Simulation summary

Calculations on a thin (010)-oriented layer of Ta3Al (film thickness ~10 Å, plane indexed on the ordered lattice, Ga replacing the outermost Al atoms) with HSE06 yield a calculated electronic band gap of 0.0 eV.